{"compound": "amorphous InGaZnO4 (cooled at 270 K/ps)", "system": "In atom (bonded to 5 O; 3.97 Å from the defect) at an O vacancy holding two H (charge 0; as two H on metals; the missing O was bonded to 2 In and 2 Zn; nearest metals Zn at 1.8 Å, Zn at 2.0 Å, In at 2.2 Å, Ga at 3.4 Å and Ga at 3.5 Å)", "method": "HSE06 on r2SCAN geometries", "remark": "such values missed their lab check, which had only other elements; a learned potential made the glass; includes a lasting rearrangement of the glass", "¹¹⁵In NMR quadrupolar coupling parameter C_Q [MHz]": 294}